Computed values

InAlSbAs (P3m1), (11-20)-oriented surface, 19.7-Å-thick slab | vdW-DF-C09 | E_vac − E_CBM: 4.4 eV
Janus PtSSe (P3m1), sheet, 1 layer | DFT (LDA) (remark: doubtful) | E_vac − E_CBM: 4.1 eV
δ-GaSe (P63mc), sheet, 1 layer | SCAN | E_vac − E_CBM: 3.7 eV [experiment: GaSe (phase not stated): electron affinity 3.35 eV]
1T-HfSe2, atomically thin sheet, 1L | HSE06@PBE | E_vac − E_CBM: 4.6 eV
PbSnO2 (Pmm2), sheet, 2 layers | DFT (LDA) (remark: doubtful) | E_vac − E_CBM: 3.4 eV
zinc-blende CdSe (F-43m), (110) surface, 6.6 Å film | PBE+D3(BJ) | E_vac − E_CBM: 4.2 eV [experiment: CdSe (wurtzite, P63mc): electron affinity 4.95 eV (300 K)]
NiAs-type MgTe (P63/mmc), (10-10) surface, 11.0 Å film | DFT (LDA) | E_vac − E_CBM: 4.5 eV
Ga3P3H2 (R3m), sheet, 2 layers | r²SCAN+D3(BJ) (remark: doubtful) | E_vac − E_CBM: 1.9 eV
InGaZnO4 (R3m), (11-20) surface, 8.2 Å film | DFT (PBEsol) | E_vac − E_CBM: 4.5 eV
argutite (GeO2), (1 0 1)-oriented surface, 9.7-Å-thick slab | TPSS | E_vac − E_CBM: 5.6 eV
ScCu2GaO4 (P-3m1), (11-20)-oriented surface, 4.6-Å-thick slab | r²SCAN+D3(BJ) | E_vac − E_CBM: 3.2 eV
ordered GaTe0.5Se0.5 (R3m), atomically thin sheet, 2-layer | HSE06@PBE (remark: doubtful) | E_vac − E_CBM: 3.5 eV